Simulation summary

Q: What does r2SCAN+rVV10 give for a rhodium adatom on silver (100)?
A: The energy change on swapping places with a surface atom is -0.841 eV.

Task: estimate the r2SCAN+rVV10 on rescaled r2SCAN geometries result for Cl trapped at a vacancy of Al in TiAlN2 (I41/amd) (Cl next to 6 N and 3 Ti and 1 Al, one Ti atom moved from its own site to a site of Al, including the vacancy's formation, Cl taken from Cl2 gas, removed Al referred to the pure element) (remark: not checked against measurements).
Answer: solution energy E_sol excluding zero-point energy 6.77 eV and energy of solution corrected for zero-point vibrations using r2SCAN frequencies 6.82 eV

Q: What does RPBE//rev-vdW-DF2 give for Ir(CH2CHCH2)3* → Ir(CH2CHCH2)2(CH2CCH2)* + H* on Ir(111) precovered with 5.6 NH/nm² (cell cross-section 1.61 nm^2) (remark: the layer has a lower arrangement that the search missed; the search may have missed a lower arrangement of the layer; any barrier to entering the layer is left out)?
A: The ETS relative to the gas-phase reactant is 1.77 eV.

Q: What does r2SCAN+rVV10 give for atomic F adsorbed on bare diamond(100), with symmetric dimers (2×1) (coverage 0.99 per nm²)?
A: The surface preparation energy (distortion to the adsorption geometry) is 0.34 eV and the interaction term of the adsorption energy, with adsorbate and surface in their deformed geometries is -4.91 eV.

Task: estimate the rev-vdW-DF2 result for the band of the Si-O stretch of OH bonded to Si and Zr (one mode per cell) at the reacting site before the step Zr-O-H* + HfCl4 → Zr-O-HfCl3* + HCl (earlier: ZrCl4 binds at O-H and loses Cl as HCl, then H2O replaces the grafted group's Cl with OH, releasing HCl (three times)) on (101) surface of α-cristobalite SiO2 with 4.9 Q³ silanols/nm² (supercell cross-section 1.6 nm²).
Answer: ⟨d⟩ of the stretching bonds 1.679 angstrom

Q: What does rev-vdW-DF2 give for an ordered monolayer of the phosphonic acid C12H11O3P (R-PO(OH)2 → RPO3H* + ½ H2, R = biphenyl-4-yl) on pristine (111) facet of Pt (surface density 5 molecules per nm², 2 in each cell) (remark: not checked against measurements)?
A: The Φ_bare is 5.97 eV.

Q: What does DFT (r2SCAN) give for one P atom captured by the Ti monovacancy in hexagonal AlCTi2 (P63/mmc, #194) (P coordination: 5 Ti + 7 Al, one Al atom shifted from Al site to Ti site) (remark: rough, from a coarse k-mesh)?
A: The relaxation volume is -7.4 Å³.

Task: estimate the DFT (r2SCAN) result for an O atom (bonded to 1 In and 2 Ga; 2.88 Å from the defect) at an O vacancy holding one H (charge -1; as H on metal; the missing O was bonded to 1 In and 3 Ga; nearest metals Ga at 1.8 Å, Ga at 2.0 Å, In at 2.5 Å, Ga at 2.5 Å and Ga at 3.1 Å) in amorphous oxide with a metal composition of In:Ga:Zn = 1:4:1 (remark: not checked against measurements; a learned potential made the glass; metals trap two of the electrons, and in HSE06 such forms are almost never as stable as charge +1; without the cell's charged background, about 0.2 eV higher per unit of positive charge; with the core hole its sign may differ).
Answer: initial-state contribution to the O 1s binding energy shift from the average over O atoms in the defect-free film 0.22 eV and initial-state O 1s core-level binding energy shift relative to the same atom in the defect-free structure -0.25 eV

Q: What does DFT (r2SCAN) give for an O atom (bonded to 3 In; 3.16 Å from the defect) at interstitial H (charge -1; as a hydroxyl; nearest metals In at 2.6 Å, In at 2.6 Å, In at 2.6 Å, Ga at 2.7 Å and Zn at 2.9 Å) in amorphous In-Ga-Zn oxide (In:Ga:Zn = 5:1:6) (remark: not checked against measurements; a learned potential made the glass; it may ionize in a larger cell; metals trap two of the electrons, and in HSE06 such forms are almost never as stable as charge +1; includes a lasting rearrangement of the glass; without the cell's charged background, about 0.2 eV higher per unit of positive charge; with the core hole its sign may differ)?
A: The initial-state contribution to the O 1s binding energy shift from the average over O atoms in the defect-free film is -0.39 eV and the initial-state O 1s core-level binding energy shift relative to the same atom in the defect-free structure is 0.29 eV.

Q: What does HISS give for V_O near the interfaces of SiO2 on the two polar faces of 4H-SiC (3.1 Å into the amorphous SiO2 from interface 1, the Si face, (0001), of 4H-SiC against SiO2, total charge +1, reaction: Si-H-Si → Si-Si + H on a nearby anion) (remark: one path at one site in one model; not checked against measurements)?
A: The Ea,fwd is 2.60 eV, the barrier height for the reverse reaction is 2.33 eV and the reaction energy, ΔE is 0.27 eV.

Q: What does r2SCAN+rVV10//rev-vdW-DF2 give for Ru(C6H6)(chd) adsorbed on Ru(10-15) precovered with 5.9 O per nm² (1.69 nm² cell, chd: 1,3-cyclohexadiene) (remark: the same calculation in rev-vdW-DF2 missed its lab check on clean surfaces; the layer rearranges into a higher form than its reference, and a lower one may exist; an adsorbate's ring lies on the surface, and has nearly left its metal; an adsorbed state may be short-lived; the search may have missed a lower arrangement of the layer)?
A: The adsorption energy difference from the bare surface (positive if weaker) is 1.03 eV.

Q: What does r2SCAN ΔSCF on r2SCAN+rVV10 geometries give for a surface Zn atom (bonded to O and 2 F, and to Cl of the adsorbate; 0.2 Å below the adsorbate-free surface's top heavy atom) beside intact adsorbed SiMe3Cl on fluorinated ZnO(10-10) (wurtzite) with F at 11.9 per nm² (θ = 0.75 nm⁻²) (remark: its lab check passed, but had no case like this; the surface is metastable, as it has a lower form; at best metastable, as a reacted form is lower; a bond of the surface opens)?
A: The Zn 2p3/2 core-level shift with respect to the substrate line is 0.79 eV, the initial-state contribution to the Zn 2p3/2 core-level shift relative to the substrate peak is 0.10 eV and the ΔBE_final(Zn 2p3/2) vs. substrate peak is 0.69 eV.